First-principles data

orthorhombic Sc5In2N7 (space group Immm, No. 71) | PET-OMAD-S (machine-learned potential) | shear modulus (Hill average): 124.3 GPa | Young's modulus (Hill average): 306.9 GPa | Poisson's ratio (Hill average): 0.235 | longitudinal speed of sound in a polycrystal: 7.949 km/s | transverse speed of sound in a polycrystal: 4.680 km/s | elastic Debye temperature: 683.1 K